[r²SCAN+rVV10] nonpolar o-phase (Pbcn) Hf0.5Zr0.5O2 (010) film with 8 layers of metal ions and vacuum on both sides, orientation given in the axes of a 4.9 × 5.7 × 5.2 Å cell, Hf planes alternating with Zr planes, both faces clean (remark: not checked against measurements): effective co-ordination number of cation layer 1, counting inwards from the face whose vacuum level is higher = 4.7, effective co-ordination number of cation layer 2, counting inwards from the face whose vacuum level is higher = 5.7, effective co-ordination number of cation layer 3, counting inwards from the face whose vacuum level is higher = 5.8, effective co-ordination number of cation layer 4, counting inwards from the face whose vacuum level is higher = 5.8, effective co-ordination number of cation layer 5, counting inwards from the face whose vacuum level is higher = 5.8, effective co-ordination number of cation layer 6, counting inwards from the face whose vacuum level is higher = 5.8
[r²SCAN+rVV10] freestanding (101)-oriented ZrO2 thin film 8 cation layers thick, cut from the ferroelectric orthorhombic Pca2_1 phase, c as the polar axis, uptake of 3 NH3 per surface in a 37 Å² cell (remark: not checked against measurements; it may have no barrier to the lower form; only metastable): effective coordination number CN_eff for cation plane 1, starting from the surface with positive polarization charge = 6.4, effective coordination number CN_eff for cation plane 2, starting from the surface with positive polarization charge = 5.9, effective coordination number CN_eff for cation plane 3, starting from the surface with positive polarization charge = 6.4, effective coordination number CN_eff for cation plane 4, starting from the surface with positive polarization charge = 6.2, effective coordination number CN_eff for cation plane 5, starting from the surface with positive polarization charge = 6.4, effective coordination number CN_eff for cation plane 6, starting from the surface with positive polarization charge = 6.5
[r²SCAN+rVV10] t-HfO2 (110) slab in vacuum (P42/nmc, 6 cation layers), planes indexed using lattice constants 3.6, 3.6, 5.2 Å, after adsorption of 2 HCl on each face of the 26 Å² cell (remark: not checked against measurements; it may have no barrier to the lower form; only metastable): ECN of cation layer 1 from each surface, averaged over the two sides = 6.4, ECN of cation layer 2 from each surface, averaged over the two sides = 6.9, ECN of cation layer 3 from each surface, averaged over the two sides = 6.7